compound, system, theory, remark, energy of the transition state with respect to the separated reactants [eV], activation energy from the adsorbed state [eV], "reaction energy to the adsorbed products, relative to the separated reactants [eV]", energy of the separated products relative to the separated reactants [eV]
amorphous HfO2 with 6.7 OH per nm², "reaction [C6H6N]* + HfCpCl3 → Cl* + [C6H6N]Hf(C5H5)Cl2 (HfCpCl3 = trichloro(cyclopentadienyl)hafnium) at a full inhibitor layer of aniline (bound by aniline + OH* → C6H6N* + H2O; 4.2 per nm²), 1.19 nm² cell", HSE06-D3(BJ)//r2SCAN+rVV10, not checked against measurements; one patch of a glass that a learned potential made, 0.68, 1.39, -0.88, 0.09